First-principles data

Si4O5N2 film on the Si(001) substrate, Si atom (bonded to 2 O at 1.66 to 1.75 Å, 1 N at 1.72 Å and 1 Si at 2.58 Å; 1.8 Å from the defect's centre; 1.3 Å into the amorphous Si4O5N2 from the interface) at an N vacancy (charge +1; 0.4 Å into the amorphous Si4O5N2 from the interface) in a stack / r²SCAN ΔSCF on HSE06 geometries (remark: atoms' shifts narrowly missed their lab check; one small model of the interface; atoms move off their sites; the frozen core made Si's shifts 12% too large in test molecules) / change in the same atom's Si 2p binding energy on introducing the defect: 0.49 eV